CrNb₄ (space group C2/m, no. 12)
functional: PBEsol
D(E) averaged from about 0.2 eV below to about 0.2 eV above E_F: 1.208 states/eV per atom

Hf₂Pt₃Cu₃ (space group Pmmm, no. 47), under 6 GPa pressure
functional: PBEsol
D(E) averaged from about 0.2 eV below to about 0.2 eV above E_F: 0.698 states/eV per atom

HfTaC₂ (space group R3̄m, no. 166), -3% biaxial strain in (101̄0), no Poisson relaxation
functional: PBEsol
D(E) averaged from about 0.2 eV below to about 0.2 eV above E_F: 0.260 states/eV per atom
average v_F: 7.603 10⁵ m/s
energy relative to the unstrained structure: 52.09 meV per atom
average in-plane stress (tensile positive): -25.80 GPa

HfSc₂PdCu₂Zn₃ (space group Amm2, no. 38), under biaxial strain of -1.5% in the (001) plane
functional: PBEsol
D(E) averaged from about 0.2 eV below to about 0.2 eV above E_F: 0.724 states/eV per atom
energy relative to the unstrained structure: 3.526 meV per atom
average in-plane stress (tensile positive): -2.299 GPa

TaTi₅ (space group P6/mmm, no. 191)
functional: LDA
D(E) averaged from about 0.2 eV below to about 0.2 eV above E_F: 1.197 states/eV per atom

rock salt plutonium arsenide
functional: LDA
D(E) averaged from about 0.2 eV below to about 0.2 eV above E_F: 3.767 states/eV per atom
average v_F: 0.719 10⁵ m/s
DOS spin polarization near E_F: 96.96 %
modulus of rigidity (Hill average): 51.83 GPa
Hill-averaged Young's modulus: 130.6 GPa
elastic stiffness constant C11: 249.5 GPa

FeCo₂Ga (space group P4/mmm, no. 123)
functional: r2SCAN
D(E) averaged from about 0.2 eV below to about 0.2 eV above E_F: 0.395 states/eV per atom
average v_F: 4.028 10⁵ m/s
DOS spin polarization near E_F: -1.72 %
largest local spin magnetic moment μ_spin: 2.942 Bohr magnetons

RhRu₇ (space group Fm3̄m, no. 225)
functional: vdW-DF
D(E) averaged from about 0.2 eV below to about 0.2 eV above E_F: 1.018 states/eV per atom